First-principles data

PBE+D3(BJ) gives BiSb3STe2Se3 (Cm) (remark: doubtful: the cell and its end members may not have kept one structure) an energy of mixing ΔE_mix (reference states: BiSb3STe5 and BiSb3SSe5, both in space group Cm) of 20.34 meV/atom.